DFT results

compound & space group & system & theory & remark & result \\
\hline
wurtzite GaN & P63mc & In on Ga's site next to a vacancy of Ga, charge -1, spin 1, about Cs symmetry, nucleus: N with 2 Ga at 1.85 Å and 1 In at 2.04 Å, 3.3 Å from the atom with the most spin & DD-PBE0 on HSE06 geometries & - & ¹⁴N isotropic hyperfine coupling constant 8.42 MHz; ¹⁴N anisotropic hyperfine constant b (A∥ = a + 2b) 3.02 MHz; ¹⁴N nuclear quadrupole coupling constant -1.23 MHz; Voronoi spin population of the atom 0.130 electrons \\
AlN & - & Zn$_\text{Al}$–Ca$_\text{Al}$ pair, charge 0, spin 1, about C1 symmetry, nucleus: N with 3 Al at 1.90 to 1.94 Å and 1 Ca at 2.23 Å, with the most spin & DD-PBE0 on HSE06 geometries & - & ¹⁴N isotropic hyperfine coupling constant 11.1 MHz; ¹⁴N anisotropic hyperfine constant b (A∥ = a + 2b) 17.8 MHz; ¹⁴N nuclear quadrupole coupling constant 5.16 MHz; Voronoi spin population of the atom 0.748 electrons \\
h-BN & P63/mmc & Be on B's site next to N on B's site, at the measured lattice, charge 0, spin 1/2, about Cs symmetry, nucleus: N with 3 N at 1.34 to 1.40 Å, part of the defect and with the most spin & PBEsol on HSE06 geometries & - & ¹⁴N isotropic hyperfine coupling constant 17.6 MHz; ¹⁴N anisotropic hyperfine constant b (A∥ = a + 2b) 26.4 MHz; ¹⁴N nuclear quadrupole coupling constant -5.89 MHz; Voronoi spin population of the atom 0.380 electrons \\
β-Si$_{3}$N$_{4}$ & #176 & P$_\text{Si}$–Ge$_\text{Si}$ pair, charge 0, spin 1/2, about C1 symmetry, nucleus: N with 1 P at 1.57 Å, 1 Si at 1.72 Å and 1 Ge at 2.02 Å, 2.02 Å from the atom with the most spin & HSE & this charge is never the stable one & ¹⁴N isotropic hyperfine coupling constant 118 MHz; ¹⁴N anisotropic hyperfine constant b (A∥ = a + 2b) 5.24 MHz; ¹⁴N nuclear quadrupole coupling constant -2.42 MHz; EFG asymmetry (V$_{xx}$ − V$_{yy}$)/V$_{zz}$ 0.68; Voronoi spin population of the atom 0.153 electrons; N$_{s}$↑ − N$_{s}$↓ in the atom's PAW sphere 0.037 electrons \\